Simulation summary

monoclinic Ba<sub>7</sub>Cd<sub>2</sub>Zn<sub>4</sub>Hf<sub>4</sub>O<sub>21</sub> (space group No. 8) by r2SCAN meta-GGA → a-axis lattice thermal conductivity at 300 K (r2SCAN, phonon BTE) 1.50 W m-1 K-1, b-axis lattice thermal conductivity at 300 K from the Boltzmann transport equation with r2SCAN 1.52 W m-1 K-1, lattice thermal conductivity along the c axis at 300 K (BTE, r2SCAN) 1.58 W m-1 K-1, thermal-conductivity-weighted median phonon mean free path at 300 K from r2SCAN BTE calculations 40.0 nm, lattice contribution to the thermal conductivity at 300 K (directional average, single isotope per element, r2SCAN + BTE) 1.54 W m-1 K-1, four-phonon contribution to the total scattering rate of heat-carrying phonons at 300 K (BTE, r2SCAN) 11.7 %
tetragonal TiVC<sub>2</sub> (space group No. 141) by DFT (PBEsol) → net spin moment 0.0 μB/atom
trigonal Li<sub>3</sub>Y<sub>2</sub>AlN<sub>4</sub> (space group No. 164) by r2SCAN meta-GGA → net spin moment 0.0 μB/atom
tetragonal ordered Hf<sub>0.5</sub>Ti<sub>0.5</sub>N (space group No. 123) by phonons alone in r2SCAN, at 300 K → r2SCAN electron mean free path at 300 K 3.0 nm
Cu2Ag2Sn (space group R-3m) by vdW-DF-cx → E<sub>f</sub> 0.1 eV atom⁻¹
monoclinic ScTeS (space group No. 12) by r2SCAN meta-GGA → density ρ 4.12 g/cm^3, cohesive energy per atom 4.61 eV atom⁻¹, total density of states (TDOS) at E<sub>F</sub> 0.103 per eV per atom
S (space group R-3), (13-41) surface by r2SCAN+rVV10 → surface energy σ 0.2 J/m2
ZrSnO4 (space group Pca21) by r2SCAN, harmonic → min ω<sub>opt</sub>(Γ) (r2SCAN, < 0 if imaginary) 111 cm⁻¹, maximum Γ-point phonon frequency ω<sub>max</sub> (r²SCAN, no non-analytic term correction) 759 cm⁻¹, lowest cell-doubling phonon frequency (r2SCAN, negative if imaginary) 61 cm⁻¹, phonon ω<sub>min</sub> (r2SCAN, negative if imaginary, else 0) 0 cm⁻¹, maximum phonon wavenumber at the r2SCAN level 766 cm⁻¹, avg. phonon freq. (DFT, r2SCAN) 371 cm⁻¹
tetragonal LiCuIn<sub>2</sub>Te<sub>4</sub> (space group No. 82) by r2SCAN+rVV10 → density ρ 5.41 g/cm^3, energy relative to competing phases 6 meV atom⁻¹, cohesive energy per atom 3.17 eV atom⁻¹
cubic Sn<sub>4</sub>Bi<sub>3</sub> (space group No. 220) by r2SCAN+rVV10 → V/N 30 A^3/atom
hexagonal Co<sub>3</sub>Ru (space group No. 187) by r2SCAN meta-GGA → V/N 12 A^3/atom
monoclinic SiO<sub>2</sub> (space group No. 9), (10-1) slab by r2SCAN meta-GGA (remark: may be polar) → surface energy σ 1.5 J/m2; vs experiment: SiO2 (phase not stated): mean surface energy 0.287 J/m²
tetragonal MgVS<sub>2</sub> (space group No. 123) by r2SCAN+rVV10 → V/N 17 A^3/atom
orthorhombic YCoC<sub>2</sub> (space group No. 38), (111) slab, without spin polarization by r2SCAN meta-GGA → surface energy σ 1.6 J/m2
hexagonal Ca<sub>3</sub>FeN<sub>3</sub> (space group No. 176), (10-12) slab by r2SCAN meta-GGA → work function φ 2.3 eV
rhombohedral Ca<sub>3</sub>GeN<sub>3</sub> (space group No. 148) by r2SCAN with the gap of HSE06, with independent particles → extinction coefficient k of the film at 193 nm 1.23, index of refraction of the film at 193 nm 2.15
cubic TaRe<sub>2</sub>Al (space group No. 225) by r2SCAN meta-GGA → V/N 15 A^3/atom
tetragonal Rb<sub>4</sub>ThSe<sub>8</sub> (space group No. 82) by r2SCAN+rVV10 → V/N 39 A^3/atom
cubic Hf<sub>3</sub>TiN<sub>4</sub> (space group No. 221), spin-orbit: if heavy by Eliashberg theory (on r2SCAN's linear response, with PBEsol's spin-orbit correction) → isotropic Eliashberg T<sub>c</sub> (r2SCAN, SOC-corrected where applicable) 16.1 K, r2SCAN superconducting critical temperature from the anisotropic Eliashberg equations with any spin–orbit coupling (SOC) correction applied 16.5 K, electron-phonon coupling strength from r²SCAN with any correction for spin-orbit interaction 1.07, logarithmic average phonon frequency ω<sub>log</sub> in r2SCAN, including any spin-orbit correction 21.6 meV, Sommerfeld coefficient γ (r2SCAN, SOC-corrected where applicable) 14.16 mJ/(mol K²), clean-limit London penetration depth (r2SCAN, with any spin-orbit correction) 35 nm
monoclinic Be<sub>2</sub>Mn<sub>2</sub>Al<sub>3</sub>Rh<sub>5</sub>Se<sub>16</sub> (space group No. 10), (001) slab by r2SCAN meta-GGA → ionization potential (IP) 5.5 eV
cubic Ti<sub>6</sub>PtPb (space group No. 200) by DFT (PBEsol) → E<sub>f</sub> -0.4 eV atom⁻¹
ScTi2W3C6 (space group R3m) by DFT (PBEsol) → theoretical electronic band gap 0.0 eV
Y3InO (space group Pm-3m) by r2SCAN meta-GGA → net spin moment 0.0 μB/atom
CaTi2O2N2 (space group R-3m) by HSE06 hybrid DFT → theoretical electronic band gap 1.8 eV
Cs4MgBi2 (space group Pbca) by r2SCAN meta-GGA → V/N 54 A^3/atom
rhombohedral Ge<sub>2</sub>Te<sub>3</sub> (space group No. 148), temperature: 300 by Boltzmann equation in PET-MAD, on a structure that the potential relaxed and DFT didn't → off-diagonal share of the lattice thermal conductivity at 300 K in an MLIP-based BTE calculation 6.22 %, fraction of the scattering of heat-carrying phonons arising from four-phonon (4ph) processes at 300 K in a Boltzmann transport calculation with a machine learning interatomic potential (MLIP) 14.8 %, MFP below which phonons contribute 50% of κ<sub>lat</sub> at 300 K (ML potential, BTE) 17.4 nm, BTE-calculated a-axis lattice thermal conductivity κ<sub>L</sub> at T = 300 K using a machine learning potential (MLP) 1.29 W m-1 K-1, MLIP-based phonon thermal conductivity in the b direction at 300 K from Boltzmann transport theory 1.29 W m-1 K-1, c-axis lattice thermal conductivity at 300 K from the Boltzmann transport equation with a machine-learned potential 0.30 W m-1 K-1
cubic Sc<sub>3</sub>AlO (space group No. 221), spin-orbit: if heavy by r2SCAN meta-GGA → 300 K resistivity of 8-nm-wide square nanowires from r2SCAN, corrected for spin-orbit interaction where applicable 50.1 micro-ohm cm
cubic Cs<sub>2</sub>HgCdBr<sub>6</sub> (space group No. 225), temperature: 600, bands: hse06 by Boltzmann transport at a constant relaxation time (r2SCAN's bands fitted to HSE06's, with spin-orbit coupling) → thermopower of the undoped material at 600 K -267 μV K⁻¹
cubic ThCoSb (space group No. 216), temperature: 300 by Boltzmann equation in r2SCAN → Tr(κ<sub>L</sub>)/3 at 300 K from DFT (r2SCAN) and the Boltzmann transport equation 4.26 W m-1 K-1, κ<sub>lat</sub> along the lowest-conductivity axis (T = 300 K, BTE, r²SCAN) 4.26 W m-1 K-1, κ<sub>L</sub> anisotropy (max/min) at 300 K from the r²SCAN phonon BTE 1.00, average phonon linewidth-to-frequency ratio at 300 K from the Boltzmann transport equation with r2SCAN 2.70 %, ratio of coherence conductivity κ<sub>c</sub> to total lattice thermal conductivity κ<sub>L</sub> at 300 K (BTE with the r2SCAN functional) 4.00 %
tetragonal Sr<sub>11</sub>Bi<sub>4</sub>Sb<sub>6</sub> (space group No. 139) by HSE06 hybrid DFT → theoretical electronic band gap 0.0 eV
cubic Y<sub>3</sub>ScO<sub>6</sub> (space group No. 206) by r2SCAN meta-GGA → lattice thermal conductivity along the most conductive direction at 300 K (BTE, r2SCAN) 8.88 W m-1 K-1
hexagonal Zn<sub>7</sub>O<sub>6</sub>S (space group No. 173) by r2SCAN meta-GGA → theoretical min. direct gap 1.48 eV